Computed values

Q: What does SevenNet-0 (machine-learned potential) give for tetragonal EuSrS2 (space group P4/mmm)?
A: The volume is 27.0 Å³/atom.